Calculated properties

1. PtCu3Al6 in P3m1: SevenNet-0 (machine-learned potential) ΔE_f -0.4 eV/atom
2. V2Cu in P-3m1: r²SCAN ΔE_f 0.2 eV/atom
3. tetragonal Ga₄Zn₂Ir₈MgLi in #139: MACE-MPA-0 (machine-learned potential) ΔE_f -0.4 eV/atom
4. monoclinic C₃H₃IN₂O₃ in #11: LDA ΔE_f -0.3 eV/atom